Computed values

Crystal, Symmetry, Case, Functional, Remark, Result, experiment
KSc3Ta2W2O16, #13, -, DFT (r2SCAN), -, net magnetization 0.00 μB per atom, -
Ni18SiSb17, #189, -, DFT (r2SCAN), -, shear elastic modulus 57 GPa; Young's modulus 148 GPa, -
SbB4As3O16, #82, -, DFT (r2SCAN), -, enthalpy of formation -1.80 eV atom⁻¹, -
CuGe2, Cmcm, -, DFT (r2SCAN), -, shear elastic modulus 33 GPa; Young's modulus 86 GPa, -
Cs3Ta2As4O12Cl, P-3, -, DFT (r2SCAN), -, net magnetization 0.00 μB per atom, -
WGa2, #63, (101) surface, DFT (r2SCAN), -, workfunction 4.35 eV, -
gallia, #62, -, HSE06 with spin-orbit coupling, -, theoretical VBM–CBM gap 4.26 eV, Ga2O3 (C2/m): band gap 4.66 eV
Na4Pt6Ga7, Im-3m, -, DFT (r2SCAN), -, average volume per atom 16.9 Å3/atom, -
ordered RbKHg0.75Cd0.25Te, #99, -, r²SCAN+rVV10, -, B_0 18 GPa, -
A15 Zr3Au, -, (310) surface, DFT (r2SCAN), -, surface energy σ 1.94 J/m2, -
Sr3Ru3O13, #2, -, DFT (r2SCAN), the magnetic order is undecided, net magnetization 0.00 μB per atom, -
Ba3Pd2Te, #65, -, r²SCAN+rVV10, -, shear elastic modulus 14 GPa; Young's modulus 35 GPa, -